Calculated properties

formula; case; functional; remark; surface excess energy per unit area relative to the parent crystal and gaseous HCl at 0 K, averaged over both sides [J m⁻²]; energy with respect to the bulk monoclinic (P21/c) phase and isolated HCl at 0 K [meV per cation]
a free-standing (011) film of 8 cation layers cut from polar orthorhombic (Pca21) ZrO2; polar axis c, with 3 HCl taken up on each face per 38 Å² cell; PBEsol on r²SCAN+rVV10 geometries; "not checked against measurements; includes the effect of the field from its faces' net charge; it may have no barrier to the lower form; only metastable"; -0.060; 34.6